Calculated properties

AgLi2AsTe4 [I-42m] | DFT-HSE06 | calculated energy band gap: 0.9 eV
AlScSi2 [P-3m1, No. 164] | r2SCAN+SOC | density of electronic states g(E) within roughly 0.2 eV on either side of the Fermi level: 0.258 states/eV per atom
Al3B3N3SbP2 [P31m, No. 157], -0.75% biaxial strain in the (0001) plane | GW (G₀W₀@HSE06) | onset of the high-absorption region (α ≥ 10/μm): 3.682 eV | spectral reflectance at 589 nm: 22.99 % | 589 nm refractive index: 2.841 | extinction coefficient at 589 nm: 0.062 | 193 nm refractive index: 2.620 | extinction coefficient at 193 nm: 1.851
LaCmBr3Cl3 [P-6, No. 174], +3% uniaxial strain along [11-20], other dimensions held | DFT-PBEsol | average nearest-neighbor distance: 2.944 Å | minimum first-shell distance around La: 2.901 Å | distance from La to its farthest first-shell neighbor: 3.177 Å
CoAgRu [P3m1, No. 156] | TM | magnetic moment: 0.5 μ_B/atom
AgLaCaS2Se [Cmcm, No. 63] | AM05 | harmonic mean of the directional hole effective masses: 0.905 mₑ
Rb3RhO4 [I4/mmm], -1% uniaxial strain along [100] | DFT-HSE06 | calculated energy band gap: 1.1 eV
GaPt2CaSi [P4/nmm, No. 129] | SOGGA | softest optical mode frequency at q = 0 (negative if unstable): 55.84 cm⁻¹
C8H10N2O3 [Cc, No. 9] | rVV10 (remark: without LO-TO splitting) | highest phonon wavenumber at q = 0 (without LO–TO splitting): 3196 cm⁻¹
Hg3SnSe4 [I-42m, No. 121], +2% uniaxial strain along [100], other dimensions held | MACE-MPA-0 (machine-learned potential) | energy relative to the unstrained structure: 1.590 meV atom⁻¹ | uniaxial stress σ (positive in tension): 0.776 GPa
HfNAt [Pmmn] | vdW-DF2 | E_f: -1.5 eV atom⁻¹
InHf4C2Sb [P-6m2, No. 187], at 7.5 GPa | DFT-r2SCAN | ΔV/V0: -4.515 %